1. Tl₅Cd₂Te₅ (space group C2/m), element: Tl: r²SCAN, with a core hole mean Tl 4f7/2 binding energy with a core hole 117.54 eV, range of the Tl 4f7/2 binding energies over the sites 0.41 eV